First-principles data

According to r²SCAN+rVV10, monoclinic MnSbSe$_{4}$ in P2/m (T = 600 K) (remark: metallic, and in good metals electrons carry most of the heat; the lattice part leaves out scattering by electrons, so may be too high) has a lattice thermal conductivity κ$_{L}$ of 3.0 W/mK, a monoisotopic lattice thermal conductivity of 3.1 W/mK, a lattice contribution to the thermal conductivity with 100 nm grains of 2.4 W/mK, a phonon thermal diffusivity D$_{ph}$ of 1.8 mm²/s, a C$_{V}$ of 1.73 MJ/(m³ K) and a heat-capacity-weighted phonon–phonon linewidth in per cent of frequency of 2.8.